DFT results

A Ga atom (bonded to 3 O and 1 H; to 4 O without the defect; 1.84 Å from the defect) at an O vacancy holding one H (charge +1; as H on metal; the missing O was bonded to 2 Ga and 1 Zn; nearest metals Ga at 1.7 Å, Ga at 1.8 Å, Zn at 3.4 Å, Ga at 3.9 Å and In at 3.9 Å) in a-InGaZnO4 (low density, 5.24 g/cc) was studied in HSE06 on r²SCAN geometries (remark: such values missed their lab check; a learned potential made the glass), where its quadrupole coupling C_Q of ⁷¹Ga equals 35.1 MHz.
Within rev-vdW-DF2, an ordered monolayer of the aminosilane C16H21NSi (O-H* + R-SiMe2(NMe2) → O-SiMe2R* + HNMe2, R = biphenyl-4-yl) on hydroxylated α-Al2O3(0001) slab with 15.3 bridging OH per nm² of surface (packing density 2.04 molecules/nm², 2 per supercell) (remark: this kind of calculation missed its lab check; such changes were mostly too negative) is found to have a change in work function on coating (the step in the vacuum level, with no band bending) of 0.47 eV.